Ge3Ga3Sb3SeS2 [P31m] (+1% uniaxial strain along [11-20]) was studied in HISS, where its computed E_gap equals 1.05 eV. When SnS2 (P-3m1) is measured, the band gap is 2.1 eV (berndtite). Within TASK, 2H-tin disulfide [P-3m1] is found to have a computed E_gap of 2.20 eV.